GaHf4Si (space group P4/mcc) was studied in r2SCAN, where its mean atomic volume equals 19.0 Å³ per atom. Within DD-RSH-CAM with spin-orbit coupling, calcium polonide (space group Fm-3m) is found to have a calculated bandgap of 1.62 eV. A (103)-oriented surface of RuTa2 (space group I4/mmm) was studied in PBEsol, where its γ_surf equals 2.57 J/m². Within r2SCAN, L12 Pt3Pu is found to have a density of 19.43 g cm⁻³, a formation energy with respect to competing phases of -14 meV atom⁻¹ and an E_coh of 5.94 eV per atom.